DFT results

Within r2SCAN with half a core hole, an O atom (neighbours Ga at 1.88 Å (which has 4 O), Zn at 2.00 Å (4 O), Zn at 2.04 Å (4 O), Zn at 2.10 Å (4 O)) in amorphous InGaZnO_x (In/Ga/Zn molar ratio 1/3/6) (defect-free quenched configuration #7, spectral broadening 1 eV, measured ZnO peak used as the energy calibration standard) (remark: not checked against measurements; a learned potential made the glass) is found to have a peak photoabsorption cross section in the single-peaked O K-edge spectrum of 1.50 Mb. Nb-doped MgZnO2 (Pmc2₁) with 3.12% of the Zn sites replaced by Nb (6.6×10²⁰ cm⁻³) (long-range-ordered alloy, regularly spaced neutral dopants, constrained to the pristine r2SCAN cell, no SO coupling) was studied in TASK on r2SCAN geometries (remark: not checked against measurements), where its M_rms·V_cell for dopant scattering of electrons (q = 0.56 Å⁻¹, states 0.78 eV from E_c) equals 87 eV Å³. Within RPBE on r2SCAN+rVV10 geometries, a shorted MIM capacitor with a wurtzite Zn0.67Mg0.33O(0001) dielectric and Au(111) electrodes (sharp-interface monodomain model, 8 cation planes, ordered supercell with zigzag minority-cation chains, Au (fcc, Fm-3m) strained to the film's in-plane cell) (remark: the same calculation in r2SCAN+rVV10 missed its lab check; an electrode reconstructed; includes any change in the interface's bonding) is found to have a change in electron Schottky barrier height on polarization reversal (P away from minus toward the electrode) of 0.54 eV. Within HSE06, the point defect Be(Ge) in ordered GeSe0.75S0.25 (No. 2) (ordered alloy, 2i site coordinated by 1 S and 2 Se, average bond length 2.53 Å, elemental reservoirs) (remark: a lower state may be missing; not checked against measurements) is found to have a formation energy (E_F = E_g/2) of -0.74 eV, a stable charge state q at midgap E_F of 0.00 e and a formation energy at the VBM for charge state 0 of -0.74 eV. The point defect Sr(La) in rhombohedral AlLaO3 (No. 167) (spin magnetic moments of 1 and 0 μB in charge states 0 and -1, respectively) was studied in DD-r2SCAN + one-dimensional multiphonon theory with HSE06 coupling (remark: from an extrapolated curve; other routes probably dominate; near or past the s-wave limit, so it only shows fast capture; such values missed their lab check badly, and real capture can be far faster), where its hole trapping cross-section at 300 K, direct multiphonon mechanism, trap charge -1 before capture equals 1.3e-13 cm². Within r2SCAN+rVV10//rev-vdW-DF2, Si2Cl6 adsorbed on the (010) surface of ScSi with mixed Sc/Si termination (lattice parameters c < a < b) (remark: the same calculation in rev-vdW-DF2 missed its lab check; some starts fell apart, so it may be short-lived) is found to have an adsorption energy (negative values indicate binding) of -3.77 eV and a formation energy referenced to gas-phase HCl, SiH4 and H2 of -8.69 eV. R3m-phase InGaZnO4 doped on the Zn site at Re/(Re + Zn) = 11.1 at.% (1.4×10²¹ Re atoms/cm³) (crystal with distinct Ga and Zn layers, neutral supercell doping, frozen undoped r2SCAN lattice, site point group 1, scalar-relativistic (no SOC)) was studied in TASK on r2SCAN geometries (remark: the same calculation in HSE06 missed its lab check; another form is close in energy, and other methods may prefer it), where its c-axis optical effective mass of the undoped host at the same electron density in the rigid-band approximation equals 0.557 m0 and its optical effective mass perpendicular to the c axis (undoped host, rigid bands, same electron concentration) equals 0.444 m0. Within HSE06 (partly with r2SCAN force constants) + T-matrix, the point defect Co(C) in 3C-SiC (No. 216) (relaxed off-site Co, interstitial–vacancy-like configuration, defect charge +1) (remark: not checked against measurements; the defect's scattering is probably a little low; a charged defect's resonance can depend on the cell's size; from a small supercell, whose images affect the defect strongly; rough, as a distortion around the defect is nearly unstable) is found to have a lowest resonant phonon-scattering frequency, sharp or broad, from the scattering phase shifts of 2.8 THz. single Y adatom on a free-standing pristine InSe monolayer was studied in HSE06+rVV10 on r2SCAN+rVV10 geometries (remark: the same calculation in r2SCAN+rVV10 missed its lab check; a lower state that displaces an atom of the sheet isn't counted), where its binding energy at the most stable site, relative to the free atom (positive = bound) equals 3.47 eV. a single Mo atom adsorbed at the B step edge (triangular microfacet) of Ag(111) was studied in transition-state theory on r2SCAN+rVV10 (remark: this method missed its lab check on barriers; the adatom is metastable, as it's lower once it enters or rearranges the surface), where its rate constant k(25 °C) per path for hops along the step's lower edge equals 3.9e+07 s⁻¹, its rate constant k(100 °C) per path for hops along the step's lower edge equals 3.3e+08 s⁻¹, its rate constant k(250 °C) per path for hops along the step's lower edge equals 3.7e+09 s⁻¹ and its rate constant k(400 °C) per path for hops along the step's lower edge equals 1.4e+10 s⁻¹. The Al(Zn)-Li(Zn) associate in wurtzite ZnO (No. 186) (most favourable atomic arrangement for each defect charge) was studied in HSE06 (remark: not checked against measurements), where its relaxation volume in charge state 0 equals -6.8 Å^3, its formation energy sensitivity to equibiaxial tensile strain in the (001) plane for the defect with charge 0, ∂E_form/∂ε equals 70 meV/%, its rate of change of the formation energy with uniaxial-stress tensile strain along [100], q = 0, lowest value over orientations equals 18 meV/% and its dE_f/dε for uniaxial stress ∥ [100] (ε > 0 in tension, q = 0, max. over orientations) equals 20 meV/%. Within r²SCAN, W_Si–Si_i defect pair in tungsten silicide (W5Si3) (No. 140) (minimum-energy arrangement from the configurations searched) is found to have a net atomic charge of antisite W from Bader analysis of 0.11 e and a QTAIM charge of the Si interstitial atom of -0.22 e. The S(C)-S(C) associate in C (No. 227) (most favourable atomic arrangement for each defect charge) was studied in DD-r2SCAN, where its lowest principal elastic dipole moment at charge 0 (positive sign: defect expands the lattice) equals 30.8 eV, its intermediate principal elastic dipole component, charge 0 (sign convention: positive = expansive) equals 30.8 eV and its maximum eigenvalue of the elastic dipole tensor P_ij for q = 0 (positive = expansive) equals 74.9 eV. a shorted capacitor of wurtzite Al0.67Sc0.33N (0001) on Mo(110) and under Al(111) (8 cation planes thick, ordered alloy with zigzag chains of the rarer cation, bcc Mo and fcc Al strained to fit the film, abrupt single-domain model) was studied in LDA on r2SCAN+rVV10 geometries (remark: not checked against measurements; an electrode reconstructed), where its interface-averaged electron Schottky barrier in the up-polarized state minus that in the down-polarized state equals -0.18 eV and its ΔE (P_up state minus P_down state) equals 0.10 J m-2. The Al(Hf)-H(i) associate in ferroelectric orthorhombic HfO2 (charge +1, spin 1/2, about C1 symmetry, nucleus: Al with 5 O at 1.85 to 1.97 Å and 1 H at 2.12 Å, part of the defect, 2.47 Å from the atom with the most spin) was studied in r2SCAN on HSE06 geometries (remark: a lower, rearranged state exists; the electron may be partly the host's own), where its e²qQ/h of ²⁷Al equals 5.23 MHz and its site spin magnetisation (Voronoi-cell integration) equals -0.001 electrons. Within r2SCAN+rVV10 on rev-vdW-DF2 geometries, an ordered monolayer of the thiol C11H24OS (R-SH → RS* + H*, R = 11-hydroxyundecyl, H* on a surface anion) on pristine (110) surface of rutile SnO2 (1-molecule cell, 2.33 molecules/nm²) (remark: not checked against measurements; sensitive to the slab's thickness) is found to have a grafting energy per molecule from the vapour onto the ungrafted surface (favourable when negative) of -3.12 eV. Within r²SCAN, Sb interstitial migration in niobium carbide (NbC) (No. 225) (remark: not checked against measurements) is found to have a true interstitial energy above the ground-state configuration on a host lattice site of 2.90 eV. Within rev-vdW-DF2, an ordered monolayer of the amine C8H19N (R-NH2 → RNH2*, R = octyl) on pristine (111) facet of Pd (remark: not checked against measurements; r2SCAN+rVV10's magnetism here may be an artefact; a small difference, which magnifies errors) is found to have a differential reaction energy per molecule from 3.81 to 4.36 molecules/nm² (negative = favorable) of -0.7 eV and a differential reaction energy per molecule from 4.36 to 5.09 molecules/nm² (negative = favorable) of -0.8 eV. Mo(CO)5 + HBr → MoHBr(CO)5 (gas phase, oxidative addition) was studied in ωB97X-D3(BJ), where its Hirshfeld stockholder charge of the first reactant's molybdenum atom equals 0.27 e, its length of the reacting Br–H bond in the second reactant equals 1.42 Å, its Mayer bond order of the second reactant's reacting bromine–hydrogen bond equals 0.99 and its Hirshfeld charge on Br in the second reactant equals -0.10 e. Within HSE06, the As(N)-Ca(Ga) associate in wurtzite GaN (charge +2, spin 1/2, about C1 symmetry, nucleus: Ga with 3 N at 1.88 to 1.89 Å, 2.79 Å from the atom with the most spin) is found to have a ⁶⁹Ga quadrupole coupling constant of 90.3 MHz, a η_EFG of 0.09, a site spin magnetisation (Voronoi-cell integration) of 0.024 electrons, a s-orbital spin population in the atom's PAW sphere of -0.001 electrons, a l = 1 component of the spin population in the atom's PAW sphere of 0.006 electrons and a N_d↑ − N_d↓ in the atom's PAW sphere of 0.004 electrons. Within PBEsol, rocksalt MgO with 8 Mg replaced by Zn in a supercell of 16 formula units (one special quasirandom structure, stress-free, space group P1) (remark: not checked against measurements) is found to have a calculated VBM–CBM gap of 2.0 eV. Within rev-vdW-DF2, dissociation of adsorbed N2H4 into 2 adsorbed NH2 on Ir(211) at a F precoverage of 12.8 nm⁻² (slab area 1.09 × 10⁻¹⁴ cm² per cell) (remark: this method missed its lab check on clean surfaces' barriers; the layer rearranges into a higher form than its reference, and a lower one may exist; any barrier to entering the layer is left out) is found to have an energy of the activated complex relative to the reactant in the gas phase of -2.19 eV. The etch step (*O)SiF3 + Cl2(g) → *OCl + SiClF3(g) (Cl2 breaking the last Si-O back bond; once the site has reacted with 2 HF) on amorphous SiO2 with a surface OH density of 4.1 nm⁻² (Si site with initial Si-F bond lengths of 1.56, 1.57 and 1.57 Å and Si-O of 1.60 Å, cleavage of the 1.60 Å bond, 1.45 nm² surface cell) was studied in rev-vdW-DF2//r2SCAN+rVV10 (remark: not checked against measurements; one patch of a glass that a learned potential made; one site of one small amorphous model; the surface is metastable, as it has a lower form), where its initial-state adsorption energy E_ad (negative for binding) equals -0.27 eV, its ΔE (separated reactants → separated products) equals 1.40 eV, its energy of reaction for the most favourable site examined, with reactants and products at infinite separation equals 1.33 eV, its energy of the adsorbed products relative to the separated reactants equals 1.24 eV and its E_des of the gaseous product equals 0.16 eV. cleavage of ZrCl3* into ZrCl2* + Cl* on a D0₂₃ ZrAl3(110) slab terminated by Al was studied in rev-vdW-DF2 (remark: this method missed its lab check), where its activation barrier relative to the adsorbed reactant equals 0.39 eV. A neutral O atom on As's site in clean (110) surface of GaAs (slab model with a 1.35 nm² lateral cell) was studied in r2SCAN+rVV10 (remark: includes a rearrangement of the surface), where its net Bader charge on the O atom in the outermost atomic layer equals -1.28 e, its Bader charge of the O atom in the third atomic layer equals -1.29 e and its O Bader charge (4th atomic layer) equals -1.29 e. Within r2SCAN ΔSCF on HSE06 geometries, an added Mg atom (bonded to 5 O at 2.10 to 2.22 Å and 1 H at 2.14 Å; 3.7 Å into the bixbyite In2O3 from the interface) at Mg on In's site with added H (charge 0; 3.8 Å into the bixbyite In2O3 from the interface) in a stack of bixbyite-In2O3(001)/a-Al2O3 heterostructure (remark: atoms' shifts narrowly missed their lab check; one small model of the interface) is found to have a core-level Mg 2p binding energy (from the valence band maximum of bixbyite In2O3, calibrated to one measured line) of 47.75 eV. Within r2SCAN+rVV10, a hexagonal wurtzite Al0.67Sc0.33N(0001) slab between the Ti-terminated (111) surfaces of two TiN electrodes shorted together (8 cation planes thick, ordered alloy with zigzag chains of the rarer cation, rock-salt TiN strained to fit the film, abrupt single-domain model, polarized from bottom to top, with one N vacancy in the layer of cation plane 4 from the bottom, one per 55 Å², neutral cell, planes counted from the interface that the polarization points away from) (remark: not checked against measurements; the electrode is strained by up to 5.6%) is found to have a shift of the local bands in cation layer 1 caused by the defect, measured from the Fermi energy of -0.11 eV, a shift of the local bands in cation layer 2 caused by the defect, measured from the Fermi energy of -0.38 eV, a shift of the local bands in cation layer 3 caused by the defect, measured from the Fermi energy of -0.56 eV, a shift of the local bands in cation layer 4 caused by the defect, measured from the Fermi energy of -0.89 eV, a shift of the local bands in cation layer 5 caused by the defect, measured from the Fermi energy of -0.60 eV and a shift of the local bands in cation layer 6 caused by the defect, measured from the Fermi energy of -0.43 eV. the Langmuir–Hinshelwood step Mo(CH2CHCH2)4* + H* → Mo(CH2CHCH2)3* + CH3CHCH2* on the (110) surface of Mo precovered with 11.4 H per nm² (slab area 1.75 × 10⁻¹⁴ cm² per cell) was studied in optB88-vdW//rev-vdW-DF2 (remark: the same calculation in rev-vdW-DF2 missed its lab check on clean surfaces' barriers; the barrier may be too high, as the path starts above the reactants' lowest state; an earlier saddle may be higher), where its ΔE‡ from the separately adsorbed reactants equals 2.13 eV. Within r²SCAN, the point defect Bi(Zn) in zincblende ZnS is found to have a number of unpaired spins in charge state +1 of 0.0, a number of unpaired spins in charge state 0 of 1, a number of unpaired spins in charge state -1 of 0.0 and a local magnetic moment on the Bi atom in charge state 0, within its PAW sphere of 0.46 Bohr magnetons. Within r2SCAN+rVV10, one Re atom on free-standing pristine monolayer 1T-ZrS2 (remark: not checked against measurements) is found to have a penetration barrier through the sheet from the most stable site of 1.80 eV. Within r²SCAN, an O atom (bonded to 1 Ga and 2 Zn; 2.62 Å from the defect) at an O vacancy with one H 3.8 Å away (charge -1; as H on metal; the missing O was bonded to 2 Ga and 1 Zn; the metals nearest to the vacant site are Zn at 1.7 Å, Ga at 1.8 Å, Zn at 2.1 Å, Zn at 2.4 Å and Zn at 2.8 Å) in amorphous gallium-zinc oxide (1:2 Ga:Zn) (remark: not checked against measurements; a learned potential made the glass; metals trap two of the electrons, and in HSE06 such forms are almost never as stable as charge +1; without the cell's charged background, about 0.2 eV higher per unit of positive charge; with the core hole its sign may differ) is found to have a ΔE_B(O 1s, initial state) with respect to the pristine-film O average of -0.34 eV and an O 1s BE shift (initial state only, same atom, defective minus pristine) of -0.16 eV. One NH3 molecule in amorphous SiOₓ with x = 1.5 (modelled as Si44O66) (at one cell's bottleneck, in a ring of 9 Si and 6 O atoms, centred 1.85 Å from the nearest atom of the undisturbed glass, closest contact H to O 1.90 Å) was studied in transition-state theory on r2SCAN+rVV10 (remark: not checked against measurements; the glass is a bond-switching model; may hold only below about 10^3 Pa; for the intact gas, which may also react with the glass; uncertain by an order of magnitude or more; a real film may be far more permeable), where its log10 of that cell's dilute-gas permeability in mol/(m s Pa) at 25 °C equals -30.3.